Calculated properties

Calculations on cubic CdCu₆O₈ [Fm3̄m, cubic] with DFT (r2SCAN) yield a volume of 12.8 Å³ per atom. With DFT (r2SCAN), we obtain for tetragonal Ge₆LaRh₄ [I4̄2m, tetragonal] a volume of 17.9 Å³ per atom. Calculations on monoclinic Ag₂HgS₂Se₂Si [C2, monoclinic] with DFT (r2SCAN) yield a volume of 23.9 Å³ per atom. With vdW-DF-cx, we obtain for hexagonal Ba₂CdCu [P6₃/mmc, hexagonal] a volume of 38.1 Å³ per atom.